Calculated properties

When Mo at the Σ9 (221)[11̄0] symmetric tilt boundary in face-centred cubic Cu (substitutional (Cu replaced), solute loading 2.61 atoms per nm²) is calculated with PBEsol (remark: the functionals differ on the solute's moment), the moment on the Mo solute atom is 0.00 μ_B.